Simulation summary

Ru(acac)2(CO) adsorbed on Ru(10-15), acac: acetylacetonate
functional: rev-vdW-DF2
Ru–C bond distance in the adsorbate: 2.04 angstrom